| Compound | Space group | System | Method | Result |
|---|---|---|---|---|
| SrMn2AlAsO3 | I4mm | - | DFT (r2SCAN) | mean atomic volume 14.0 A^3/atom |
| lanthanum cobalt oxide (La2Co3O7) | P21, No. 4 | (0 0 1) facet | DFT (r2SCAN) | E_surf 1.02 J/m^2 |